crystal & space group & case & theory & remark & result & measured \\
\hline
SnSSe & Cm & two-dimensional structure, 1 layer & PBE+D3(BJ) & doubtful & conduction band minimum below the vacuum level 5.15 eV & - \\
GaAl$_{3}$B$_{2}$As$_{6}$ & P1 & - & DFT (PBE) & - & lattice constant a 3.825 angstrom; lattice parameter b 6.678 angstrom; cell parameter along the c axis 10.20 angstrom; mass density 4.268 g/cm³; average nearest-neighbor distance ⟨d$_{NN}$⟩ 2.253 angstrom; mean interatomic distance between gallium and its 4 nearest neighbouring atoms 2.447 angstrom & - \\
Ge$_{5}$C$_{7}$ & Cm & - & DFT (PBEsol) & - & volume 12.2 Å³ per atom & - \\
(100)-oriented In$_{2}$AlP$_{2}$As surface & Imm2 & 4.2 Å film & PET-OMat-S+D3(BJ) (machine-learned potential) & - & E$_{surf}$ 0.72 J/m2 & - \\
(11$\bar{2}$0)-oriented CdInAlO$_{4}$ surface & R3m & 5.0 Å film & DFT (PBE) & - & calculated band gap 0.87 eV & - \\
YTaO4 & P21 & - & HSE06@PBE & - & calculated max. energy gap near E$_{F}$ 5.044 eV; calculated energy gap between occupied and unoccupied states 5.044 eV & YTaO4 (phase not stated): optical gap 5.0 eV (luminescence excitation spectrum) \\
W2Mo2SSe7 & Cm & P substituting for Se (site 7 of 7), 1 in 14 & PET-OMat-S+D3(BJ) (machine-learned potential) & - & substitution energy 0.96 eV & - \\
Si$_{3}$Ge$_{2}$C & Pm & - & DFT (r2SCAN) & doubtful: it includes the strain energy of another functional's geometry & enthalpy of formation 0.30 eV/atom & - \\
(001)-oriented hafnium dioxide surface & Pbca & 5.0 Å film & MACE-MPA-0 (machine-learned potential) & doubtful & E$_{surf}$ 1.32 J/m2 & - \\
BaAlGe & P$\bar{6}$m2 & - & DFT (r2SCAN) & - & density of states within about 0.4 eV of the Fermi energy 0.485 states/eV per atom & - \\
cubic BaZrO3 & Pm-3m & Ta substituting for Zr, 25% Ta & DFT (PBE) & - & calculated max. energy gap near E$_{F}$ 3.083 eV; calculated energy gap between occupied and unoccupied states 0.000 eV & undoped BaZrO3 (cubic perovskite, Pm-3m): band gap 5.3 eV \\
rock-salt strontium telluride & Fm$\bar{3}$m & - & WC & - & volume 36.1 Å³ per atom & - \\